Simulation summary

Sc2SrTe4 (P2_1/m), yttrium atom occupying a strontium lattice site, 1 in 4 | DFT-PBEsol | substitution energy E_sub: 0.30 eV